When neutral F_i in triclinic Al2GaInO6 [P1] (cell size N_atoms = 30) is calculated with PBEsol (remark: doubtful: it relaxed to a cell whose proportions differ from the given one's by over 8%), the net spin moment of the cell is 1 μB and the largest spin moment on one atom is 0.374 μB.
When Sn_Ga in rhombohedral GaLiTe2 [R3m] (on 1 of 7 sublattice sites) is calculated with PBE, the density of states within about 0.4 eV of the Fermi level is 0.145 states/eV per atom.